Computed values

As measured, ZnO (P63mc) has a formation enthalpy of -348.28 kJ/mol (zincite, 298 K). According to DFT-PBEsol, wurtzite ZnO has a formation energy of -1.46 eV/atom.
At the DFT-r2SCAN level, the neutral arsenic self-interstitial in RbZn4As3 in #123 (32-atom supercell, referenced to the pure elements) shows a formation energy of 1.89 eV.
According to DFT-PBE, the (100) surface of orthorhombic ZnGeN2 (slab thickness = 5.4 Å) (remark: doubtful: it includes the strain energy of another functional's geometry) has a surface energy of 1.43 J/m2.
According to PW91, NaAg2In3S6 in #12 (remark: doubtful: it includes the strain energy of another functional's geometry) has an energy of mixing from NaInS2 and AgInS2 in the R-3m structure of -4.159 meV/atom.
At the DFT (LDA) level, a 2D sheet of HfZrN2I2 in #160 (1L nanosheet) (remark: doubtful) shows an electron affinity of 4.37 eV.
Experimentally, PbSe (Fm-3m) has an electron affinity of 4.2 eV. According to DFT-r2SCAN, the (110) surface of rock salt PbSe (slab thickness = 10.8 Å) has an electron affinity of 4.26 eV.
At the revTPSS level, Ga substituting for Pb in PbSnSTe in R3m (14.3% Ga) shows a calculated gap between filled and empty levels of 0.000 eV.
According to LAK, SnSb2Te4 in #166 has a calculated smallest direct gap of 0.152 eV.
At the r2SCAN+D3(BJ) level, a 2D sheet of WSeTe in #6 (1L nanosheet) shows an electron affinity of 3.66 eV.
At the DFT-PBEsol level, a thin film exposing the (100) face of W4Mo (around 13 Å thick, {211} surface in the parent cubic setting, substitutional Ru on the outermost W sites) shows a work function of 4.73 eV.
According to DFT-PBEsol, CaCuAlSb2 in #156 has a lowest optical phonon at the zone centre (negative if imaginary) of 54.12 cm⁻¹.
In the lab, undoped AlP (F-43m) shows a band gap of 2.45 eV (300 K). According to DFT-PBE, substitutional tellurium on the phosphorus site in wurtzite AlP in #186 (sublattice concentration 1/18) has a calculated widest gap near the Fermi level of 1.910 eV and a calculated gap between filled and empty levels of 0.000 eV.